Cu [Fm-3m], Mg-S pair (Mg on Cu's site and S on Cu's site), 108-site supercell, 2.63 Å apart, on lattice sites 2.53 Å apart, sharing 4 host neighbours
functional: r²SCAN
V_rel(pair) − ΣV_rel(isolated defects): 0.7 Å^3
max. displacement of a matrix atom: 0.12 angstrom
q_Bader(Mg): 1.54 e
minimum Mg-Cu distance: 2.59 angstrom
off-center displacement of Mg: 0.04 angstrom
q_Bader(S): -0.85 e